Computed values

formula	symmetry	system	theory	remark	longitudinal wave speed c$_{L}$ in a polycrystal [km s⁻¹]	transverse wave speed c$_{T}$ in a polycrystalline solid [km s⁻¹]	Debye temperature from elastic wave velocities [K]	observed
Cu$_{2}$Ge$_{4}$Sb$_{5}$As	Cm	-	DFT (PBEsol)	-	4.043	2.144	239.7	-
ZnAuHfMg	F-43m	-	PET-OMat-S (machine-learned potential)	-	3.924	2.069	262.2	-
Zn$_{2}$CsRbAsP	C2/m	-	DFT (PBEsol)	-	3.892	2.326	253.7	-
MoV	Pm-3m	1 + 1 superlattice	DFT (LDA)	-	6.432	3.034	424.7	-
ScAlO$_{3}$ (scandium aluminate)	Pm-3m	-	SevenNet-l3i5 (machine-learned potential)	-	9.463	5.216	811.2	ScAlO3 (Pnma): transverse speed of sound 4.86 km/s (polycrystal, bulk density 4.15 g/cm3); ScAlO3 (perovskite, Pnma): longitudinal speed of sound 10.08 km/s (isotropic aggregate)
CuV$_{3}$N	Pm-3m	-	PET-OMat-S (machine-learned potential)	-	6.641	2.922	430.9	-
InCd$_{2}$Ba$_{2}$	Immm	-	DFT (PBEsol)	-	2.741	1.467	152.0	-
Y3Lu3Ru4In2	I4/mmm	-	DFT (PBEsol)	-	4.081	2.198	266.7	-
MgBePN3	Cm	-	DFT (PBEsol)	-	9.831	5.490	860.5	-
Sn$_{2}$Ge$_{2}$RuP$_{4}$	P1	-	DFT (PBEsol)	-	5.647	3.286	401.6	-
Co3Ag2Ni	C2/m	-	DFT (PBEsol)	-	5.198	2.632	377.6	-
Cs4H4TeSSe2	Cm, #8	-	hybrid DFT (HSE06)	doubtful: it relaxed to a cell whose proportions differ from the given one's by over 8%	2.012	1.038	104.7	-
NbZn3Pt4	I4/mmm	-	hybrid DFT (HSE06)	-	4.455	2.151	292.3	-
RuTi$_{3}$CN	Imm2	-	DFT (PBEsol)	-	7.197	3.993	574.8	-
Pt$_{10}$RhIr	I4/mmm	-	DFT (PBEsol)	-	4.442	2.051	280.1	-
Sc$_{3}$K$_{3}$Te$_{5}$Se	Cm	-	DFT (PBEsol)	-	3.724	2.159	228.8	-
NiCr$_{4}$AgS$_{8}$	F-43m	-	PET-OMat-S (machine-learned potential)	-	5.234	2.772	355.1	-
SnCuAu$_{2}$	Pm	-	DFT (PBEsol)	-	2.862	1.194	153.8	-
half-Heusler FeTaSb	F-43m	-	PET-OMat-S (machine-learned potential)	-	4.942	2.640	337.6	-
cubic titanium disulfide	Fd-3m	-	DFT (r2SCAN)	-	5.630	3.295	403.0	TiS2 (P-3m1): Debye temperature 234 K (calorimetric, from T^3 term, counting one atom per mole, low-temperature heat capacity)
Au$_{3}$AgNb	Cm	-	DFT (PBEsol)	-	3.803	1.534	201.6	-
zincblende magnesium telluride	-	-	PET-OMAD-S (machine-learned potential)	-	3.725	1.541	161.3	-
AlGa$_{3}$P$_{2}$N$_{2}$	Pmm2	-	PET-OMat-S (machine-learned potential)	-	6.833	4.035	531.2	-
Cr3Si-type PtMo$_{3}$	-	-	DFT (r2SCAN)	-	5.585	2.618	351.7	-